First-principles data

gas-phase abstraction Ru(CH2CHCHCH2)(PhEt) + Cl → Ru(cyclo[C(CHCH3)CHCHCHCHCH])(CH2CHCHCH2) + HCl, PhEt: ethylbenzene by r2SCAN-D4//ωB97X-D3(BJ) (remark: the same calculation in ωB97M-V missed its lab check on transition metals' reaction enthalpies) → enthalpy change of the reaction at 298 K -78.7 kJ/mol
SiClF2_ads → SiF2_ads + Cl_ads on silicon-terminated tetragonal MoSi2(112) by rev-vdW-DF2 (remark: this method missed its lab check; the saddle has no imaginary mode on a rigid slab) → reaction barrier measured from the adsorbed reactant 0.22 eV
pristine am-InGaZnO4 surface, surface Zn atom (bonded to 3 O, and to F of the adsorbate; 1.7 Å below the adsorbate-free surface's top heavy atom) beside reacted CF2 (split into CF (on Ga and O) and F (on Ga and Zn)), at a coverage of 0.86/nm² by r2SCAN ΔSCF on r2SCAN+rVV10 geometries (remark: its lab check passed, but had no case like this; one small patch, and a learned potential made the glass; its calibration, in a metal, may not carry over; other products may be lower) → Zn 2p3/2 XPS binding energy referred to the vacuum level of the surface before adsorption and calibrated to a single measured peak 1027.61 eV
uncovered Cu(111) vs. NH2/NH-terminated amorphous Si3N4 (4.3 and 4.3 per nm² respectively), initial uptake of tetrakis(tert-butoxo)hafnium after the inhibitor butanethiol (100 Pa; a full layer wherever it stays), partial pressure of the precursor: 10 Pa by transition-state theory on optB88-vdW//r2SCAN+rVV10 (no better than guessing on published processes) (remark: r2SCAN+rVV10 missed its lab check on sticking probabilities; first steps on ideal surfaces, not a film's selectivity; one patch of a glass that a learned potential made; the limits are for a further step that takes 1 s or no time; the slab has a lower form; this approach missed its lab check on selectivity; uptake on Cu(111) is rough) → lower bound on the base-10 logarithm of the uptake rate on Cu(111) relative to Si3N4 at 150 °C -45.3, lower bound on the base-10 logarithm of the uptake rate on Cu(111) relative to Si3N4 at 250 °C -38.2, upper end of the range of log10(rate on Cu(111) / rate on Si3N4) for uptake at 150 °C -23.1, upper end of the range of log10(rate on Cu(111) / rate on Si3N4) for uptake at 250 °C -19.9
dissociation of adsorbed CH3N(CH2)CHCHN(CH2)CH2 into adsorbed CH3N(CH)CHCHN(CH2)CH2 and an adsorbed H atom on Ni-terminated δ-Ni2Si(100) (axes b < a < c) by harmonic transition-state theory on optB88-vdW//rev-vdW-DF2 (remark: the same calculation in rev-vdW-DF2 missed its lab check on barriers) → lg(k_fwd/s⁻¹) at 200 °C 3.8, lg(k_fwd/s⁻¹) at 300 °C 5.4, lg(k_fwd/s⁻¹) at 400 °C 6.5, lg(k_rev/s⁻¹) at 300 °C, site-normalised, unit coverages 8.9
Cu(111) (clean surface), tetrakis(dimethylamido)hafnium adsorbed on a full inhibitor layer of HCOOH (bound by HCOOH → CHO2* + ½ H2; 6.7 per nm²), less one molecule per cell,, 1.48 nm² surface unit cell, gas-phase pressure of 10 Pa by transition-state theory on rev-vdW-DF2//r2SCAN+rVV10 (remark: not checked against measurements; the inhibitors move aside, over an unknown barrier; with estimated vibrations) → log₁₀ of the equilibrium fractional surface coverage of the undissociated molecule at 250 °C, reactions excluded -6.2
am-Ga2O3, O atom (bonded to 4 Ga; 2.38 Å from the defect) at an O vacancy holding two H (charge +2; as one H on metal and a hydroxyl; the missing O was bonded to 3 Ga; nearest metals Ga at 1.8 Å, Ga at 1.9 Å, Ga at 2.2 Å, Ga at 2.8 Å and Ga at 2.9 Å) by r²SCAN (remark: such values missed their lab check; a learned potential made the glass) → ¹⁷O quadrupole coupling constant (C_Q) 3.78 MHz, EFG asymmetry parameter η 0.35
amorphous In-Zn oxide (In:Zn = 1:3), Zn atom (bonded to 4 O; 2.92 Å from the defect) at an O vacancy (charge +2; the missing O was bonded to 4 In; nearest metals In at 2.2 Å, In at 2.5 Å, In at 2.6 Å, In at 2.6 Å and Zn at 2.9 Å) by HSE06 on r2SCAN geometries (remark: such values missed their lab check; a learned potential made the glass; the sign means little, as η is near 1) → ⁶⁷Zn quadrupole coupling constant (C_Q) -15.5 MHz
Ru(0001) with a terrace F density of 1.0 per nm², etch step *RuF5 + *F → RuF6(g) (the Ru is an adatom, and takes F from the terrace), surface area of 1.01 nm² per cell by r2SCAN+rVV10 (remark: the open-shell product is less sure) → ZPE correction to ΔE_r to the separated products 0.02 eV
Ta2Se8I (I422), crystal structure from r2SCAN by HSE06 (remark: without dispersion, so weakly bound layers or chains may lie too far apart; this method found a gap on its coarse mesh, which may be false) → ballistic conductance per unit area across the (001) plane 0.125 ×10¹⁵ S/m², ballistic conductance per unit area across the (100) plane 0.00931 ×10¹⁵ S/m², ballistic conductance per unit area across the (110) plane 0.0104 ×10¹⁵ S/m², ballistic conductance per unit area across the (101) plane 0.0754 ×10¹⁵ S/m², ballistic conductance per unit area across the (111) plane 0.0589 ×10¹⁵ S/m²
Hf0.5Zr0.5O2 in the centrosymmetric, antipolar orthorhombic Pbca structure, cell and ions relaxed to zero stress, single Hf16Zr16O64 SQS cell by r2SCAN+rVV10 → min(a_pc, b_pc, c_pc) 5.012 angstrom, intermediate pseudocubic lattice constant 5.065 angstrom, longest pseudocubic lattice parameter 5.239 angstrom
W(110) (clean surface), reaction [C2H3O2]* + Hf(NO3)4 → NO3* + [C2H3O2]Hf(NO3)3* at a full inhibitor layer of acetic acid (bound by AcOH → C2H3O2* + ½ H2; 7.4 per nm²), 1.48 nm² surface unit cell, gas-phase pressure of 10 Pa by transition-state theory on r2SCAN+rVV10 (remark: not checked against measurements; from a constrained structure, not a true saddle; the adsorbed precursor is ionized, so this holds only at about one per cell; the final products' energy is unknown; with estimated vibrations) → log10 of the site-normalised net rate (s⁻¹) at 150 °C, parallel reactions not considered -42.0, log10 of the site-normalised net rate (s⁻¹) at 250 °C, parallel reactions not considered -34.5, log10 of the site-normalised net rate (s⁻¹) at 350 °C, parallel reactions not considered -29.4
bare Mo(110) slab, C atom (bonded to 2 H, C and I) of intact adsorbed EtI, at a coverage of 0.89/nm² by RPBE ΔSCF on r2SCAN+rVV10 geometries (remark: its lab check passed, but had no case like this; at best metastable, as a reacted form is lower) → C 1s core-electron binding energy (CEBE) from E_F on a scale anchored to one measured line 283.78 eV
amorphous InGaZnO4 with an amorphous SiO2 overlayer (model #2), Si atom (bonded to 3 O at 1.64 to 1.67 Å and 1 Si at 2.49 Å; 1.5 Å from the defect's centre; 5.5 Å into the amorphous SiO2 from the interface) at an O vacancy (charge 0; 4.4 Å into the amorphous SiO2 from the interface) in a stack by PBEsol ΔSCF on HSE06 geometries (remark: atoms' shifts narrowly missed their lab check; one small model of the interface; the frozen core made Si's shifts 12% too large in test molecules) → ΔE_B(Si 2p) relative to the same atom in the defect-free system -0.72 eV, initial-state Si 2p binding energy shift relative to the same atom in the defect-free structure -0.15 eV, final-state component of the Si 2p CLS vs. the same atom in the defect-free cell -0.57 eV
amorphous HfO2 with 6.7 OH per nm², reaction O-H* + Hf(NMe2)4 → O-Hf(NMe2)3* + HNMe2 (Hf(NMe2)4 = tetrakis(dimethylamido)hafnium) at a full inhibitor layer of aniline (bound by aniline + OH* → C6H6N* + H2O; 4.2 per nm²), 1.19 nm² cell by r2SCAN+rVV10 (remark: a surface atom is drawn up, over an unknown barrier; an unconfirmed saddle; one patch of a glass that a learned potential made) → atoms-in-molecules (AIM) charge of the reacting O atom at the transition state -1.29 e, atoms-in-molecules (AIM) charge of the reacting H atom at the transition state 0.58 e, atoms-in-molecules (AIM) charge of the reacting Hf atom at the transition state 2.45 e, atoms-in-molecules (AIM) charge of the reacting N atom at the transition state -1.25 e
process TiCl(g) + e⁻ → Ti(g) + Cl⁺(g) + 2e⁻ by r2SCAN-D4//ωB97X-D3(BJ) (remark: not checked against measurements; a ground state's spin is unsure) → reaction threshold energy from thermochemistry at 0 K 18.18 eV
vacancy-compensated Y-doped Pca2₁ ZrO2, Y on 6.25% of cation sites and vacancies on 1.56% of O sites, cell and ions relaxed to zero stress, single Zr30Y2O63 SQS cell by LDA → mean static k value at fixed strain 25.0, ⟨ε_∞⟩ 5.40, static dielectric tensor component ε_11 at fixed strain, with 1 along the long axis a 21.1, constant-strain static dielectric constant, b-axis component 26.3, static dielectric constant parallel to the polarization axis c at constant strain 27.7
RuAl (ruthenium aluminide) (Pm-3m), step along [011] on the Al-terminated (100) surface, unreconstructed, one layer high, from the vicinal (6 -1 1) surface with terraces 12.6 Å wide, third lowest-energy edge termination in PBEsol at midway chemical potentials, whose least coordinated atom is Al with 7 neighbours, with 1 fewer Al atom per period than the crystal and its terraces would have by r2SCAN+rVV10 on rescaled PBEsol geometries (remark: this method missed its lab check; run without spin, though a magnetic state lies lower) → step formation energy per period at chemical potentials midway between the elemental limits 2362 meV, step formation energy β per unit length (chemical potentials halfway between the elemental limits) 560.4 meV/Å, ruthenium-rich step-edge formation energy per repeat (μ_Ru at its pure-element value) 1662 meV, aluminum-rich step-edge formation energy per repeat (μ_Al at its pure-element value) 3062 meV
pair of neutral W and Tl atoms in vacuum, lowest-energy state found, separate α and β spatial orbitals by scalar-relativistic ωB97M-V (remark: unlike r2SCAN's) → net number of unpaired electrons at 1.1 Å 1
GaN(10-10), with one F on each top Ga and one H on each top N, band of the bend of NH bonded to three Ga (12 modes per cell), in-plane cell area of 1.0 nm² by r2SCAN+rVV10 → harmonic vibrational frequency of the band's lowest mode 968 1/cm, maximum harmonic wavenumber among the band's modes 1051 1/cm
CoSi2 (cobalt disilicide) (Fm-3m), Sn dissolved, rich conditions defined by equilibrium with the elemental solids or by vacancy formation energies falling to zero, other intermetallic or compound phases disregarded by r²SCAN (remark: not checked against measurements) → equilibrium activation energy for diffusion by the interstitial mechanism, relative to its most stable site (Co-rich limit) 4.89 eV, equilibrium activation energy for diffusion by the interstitial mechanism, relative to its most stable site (Si-rich limit) 4.28 eV
β-Si3N4(0001) with 6.0 OH/nm² and 6.0 NH/nm², bis(ethylcyclopentadienyl)ruthenium adsorbed on a full inhibitor layer of (dimethylamino)trimethylsilane (bound by SiMe3(NMe2) + H* → SiC3H9* + C2H7N; 2.0 per nm²), A = 1.50 nm² per cell by r2SCAN+rVV10 (remark: the slab has a lower form) → nearest-neighbor distance from the molecule's Ru to inhibitor H 3.13 angstrom, Ru height of the precursor above the pristine layer's top heavy atom 3.5 angstrom, q_Bader of the adsorbed molecule 0.01 e
amorphous oxide with a metal composition of In:Ga:Zn = 5:1:3, Ga atom (neighbours O at 1.94, 1.97, 2.00, 2.02, 2.06 and 2.20 Å; nearest metal Zn at 2.87 Å), melt-quench model no. 4, without defects by HSE06 ΔSCF on r2SCAN geometries (remark: not checked against measurements; a learned potential made the glass) → gallium 2p core-level binding energy minus its mean value in the film without defects -0.20 eV
Si(100)-(2×1), with one F on each dimer atom, surface Si atom (bonded to F and 2 Si, and to C of the adsorbate; 1.4 Å below the adsorbate-free surface's top heavy atom) beside reacted CoCp(CO)2 (inserted into a surface Si-Si bond), coverage 0.85 per nm² by r2SCAN on r2SCAN+rVV10 geometries (remark: other products may be lower) → Q_Bader of Si (ground state) 1.55 e, atoms-in-molecules (AIM) charge on Si with the core vacancy present and its charge counted 0.47 e
amorphous SiO2 surface carrying 4.1 × 10¹⁴ OH/cm², band of the bend of OH bonded to Si (mixed with the Si-O stretch of OH bonded to Si; motion of the slab's own bonds; one mode per cell) at the reacting site before the step O-H* + SiMe3(OEt) → O-SiMe3* + EtOH, in-plane cell area of 1.5 nm² by r2SCAN+rVV10 (remark: such values missed their lab check in r2SCAN+rVV10; one small patch, and a learned potential made the glass; less sure, as it couples to atoms that were held) → harmonic frequency 868 1/cm
layered h-Al0.67Sc0.33N (constrained flat) doped with 4.17 cat.% Mg and with O on 4.17% of the anion sites, cell and ions relaxed to zero stress, single Al30Sc16Mg2N46O2 SQS cell by r2SCAN+rVV10 (remark: not checked against measurements) → energy relative to the wurtzite phase 63.9 meV per formula unit
the gas-phase dissociative ionization e⁻ + ZnBrI → ZnBr + I⁺ + 2 e⁻ by r2SCAN-D4//ωB97X-D3(BJ) (remark: not checked against measurements) → reaction threshold energy from thermochemistry at 0 K 13.59 eV
Lu-doped m-Hf0.5Zr0.5O2 (P21/c), 12.5 cat% Lu, with 3.12% compensating O vacancies, cell and ions relaxed to zero stress, single Hf14Zr14Lu4O62 SQS cell by HSE06 on r2SCAN+rVV10 geometries (remark: not checked against measurements) → computed energy band gap (counting any defect levels) 5.1 eV
CoSi (cobalt monosilicide) (P213), freestanding 0.76-nm-thick (111)-oriented thin film, thickness: 12 atomic layers, surfaces: nonequivalent, top termination: Co, cut 0.71 Å above the next Si layer by r²SCAN (remark: not checked against measurements; magnetic here, unlike the bulk, perhaps spuriously) → energy ΔE above the bulk crystalline phase (T = 0 K) 0.405 eV per atom, effective surface energy γ_eff at 0 K (excess energy per nominal area) 2.34 J m⁻²
LaAlO3 in non-crystalline form, reaction La-O + H2O → La-OH + H-O of one molecule with one La-O bond, for one 2.5 Å bond chosen for a low-energy transition state, attacked La bonded to 6 O, leaving O bonded to 1 Al and 3 La at 91°, 111° and 141° to that bond by PBE0-D3(BJ) on r2SCAN+rVV10 geometries (remark: a learned potential made the glass) → computed supercell bandgap at the Γ point prior to insertion of the molecule 6.00 eV, computed cell bandgap at the Γ point with the molecule adjacent, prior to reaction 6.17 eV
rock-salt magnesium oxide, Ca on the Mg site (Ca_Mg), electrically neutral by r2SCAN + T-matrix and Boltzmann transport (remark: this method missed its lab check) → lattice heat conductivity for 1 × 10¹⁷ defects per cubic centimetre at room temperature 53.8 W/mK, κ_ph (T = 300 K, n_def = 1 × 10¹⁸ cm⁻³) 53.7 W/mK, lattice thermal conductivity at room temperature for a defect concentration of 1 × 10¹⁹ cm⁻³ 52.9 W/mK, κ_latt(300 K) at a defect concentration of 1×10²⁰ cm⁻³ 47.4 W/mK, 300 K lattice thermal conductivity at a defect density of 1E21 cm-3 31.0 W/mK
clean Si(001)-2×1, with its top two layers of Ge, reaction SiH2Cl2(g) → SiH2Cl* + Cl* (dissociative adsorption; the two halves go to facing atoms of two dimer rows) at whichever two nearby dimer atoms give the lowest path (bare Ge and bare Ge), 2.36 nm² cell by r2SCAN+rVV10 (remark: this method missed its lab check on barriers; no saddle was found; the barrier from the intact adsorbed state is unknown) → E_a (relative to the path's starting point) 0.00 eV